Computed values

We ran DFT (PBEsol) on Ni7 Ti5(10-10) surface [#164] (4.1 Å thick film) and found that its average DOS within approximately ±0.2 eV of the Fermi level is 1.322 states/eV per atom.